First-principles data

Q: What does r2SCAN+rVV10 give for CsMgPuSe3 (space group Cmcm)?
A: The magnitude of the Mg quadrupole coupling constant is 6.19 MHz and the highest zero-field quadrupole resonance frequency of the Mg nuclei is 1.82 MHz.

Q: What does r2SCAN+rVV10 give for Ag3PdBr6Cl2 (space group C2/m)?
A: The formation energy is -0.41 eV/atom.

Q: What does r²SCAN give for VRh6Pt5 (space group Cmmm)?
A: The ρλ along the worst axis is 8.48 ×10⁻¹⁶ Ω m².

Q: What does r²SCAN give for RhIrPt (space group I4mm)?
A: The closest Rh–Ir contact distance is 2.65 Å and the first-neighbor distance r(Pt–Pt) is 2.73 Å.

Q: What does r²SCAN give for SrCu2Al (space group P63/mmc)?
A: The strontium electric field gradient (V_zz) is -8.24 ×10²¹ V/m², the EFG asymmetry parameter η at the Sr site is 0.00, the magnitude of the Sr quadrupole coupling constant is 60.8 MHz, the highest zero-field quadrupole resonance frequency of the Sr nuclei is 10.1 MHz, the copper electric field gradient (V_zz) is 6.11 ×10²¹ V/m² and the EFG asymmetry parameter η at the Cu site is 0.00.

Task: estimate the r2SCAN+U+rVV10 result for Cs2CuCl4 (space group Pnma).
Answer: ΔE_hull 11 meV per atom and calculated density 3.54 g/cm3

Task: estimate the r2SCAN+rVV10 result for Rb3TlNp2Te6 (space group C2/m).
Answer: μ_0M_s 0.15 T and spin polarization at the Fermi level 16 %

Task: estimate the r2SCAN+rVV10 result for MgIn6Br8 (space group R-3).
Answer: avg. Bader charge (Mg) 1.71 e, avg. Bader charge (In) 0.71 e and avg. Bader charge (Br) -0.75 e

Task: estimate the r2SCAN + SOC result for Sc2FeRh (space group P4/mmm).
Answer: magnetic polarization J (spin only) 0.26 T

Task: estimate the r²SCAN result for ZrCu8In3 (space group P3m1).
Answer: unscreened free-carrier plasma energy ħω_p 3.43 eV, minimum unscreened ħω_p over polarizations 3.11 eV, lowest bulk plasmon energy 13.47 eV, quasi-static Q_LSPR (−ε_1/ε_2) at 633 nm 0.72, α_s (opaque sample) 30 % and fraction of daylight transmitted by a 10-nm-thick film 22 %

Q: What does r²SCAN give for YScCuZn (space group F-43m)?
A: The n(Zn 3d) per atom summed over filled states is 9.9 and the occupied Zn 3d band centre relative to E_F is -7.29 eV.

Q: What does r²SCAN give for Pd2BiAs (space group R-3m)?
A: The n(As 4s) per atom summed over filled states is 1.7, the occupied As 4s band centre relative to E_F is -11.52 eV, the n(As 4p) per atom summed over filled states is 3.4 and the occupied As 4p band centre relative to E_F is -4.34 eV.

Task: estimate the r²SCAN result for Ta2NbWCo2 (space group Fmm2) (remark: metallic, and in good metals electrons carry most of the heat).
Answer: B/G 2.63, longitudinal speed of sound 5.18 km s⁻¹, shear wave velocity 2.61 km s⁻¹, mean sound speed 2.92 km s⁻¹, Θ_D 353 K and minimum lattice thermal conductivity κ_min 0.95 W m⁻¹ K⁻¹

Task: estimate the r²SCAN result for Y2CoIn8 (space group P4/mmm).
Answer: formation energy -0.39 eV/atom

Task: estimate the r2SCAN shifted to the HSE06 gap + SOC result for CsLaPo2 (space group R-3m).
Answer: zero-frequency electronic refractive index 2.61, clamped-ion dielectric permittivity ε(∞) 6.82, index of refraction n for 589 nm light 3.36, zero-frequency electronic birefringence Δn(0) 0.175, optical birefringence at 589 nm 0.591 and direct absorption onset at α = 1 μm⁻¹ 1.89 eV

Q: What does r²SCAN give for Fe2CrAl (space group P4/mmm)?
A: The iron electric field gradient (V_zz) is -0.40 ×10²¹ V/m², the EFG asymmetry parameter η at the Fe site is 0.00, the chromium electric field gradient (V_zz) is 1.94 ×10²¹ V/m², the EFG asymmetry parameter η at the Cr site is 0.00, the magnitude of the Cr quadrupole coupling constant is 7.04 MHz and the highest zero-field quadrupole resonance frequency of the Cr nuclei is 3.52 MHz.